First-principles data

AsMo₂S₂ (P2₁/m, no. 11), (010) slab, 9.5 Å film by DFT-PBEsol -> work function 4.6 eV